Simulation summary

[DFT (PBE)] Co₂SiGe [Pmc2₁, No. 26]: maximum first-shell Ge–neighbour separation r_max = 2.681 angstrom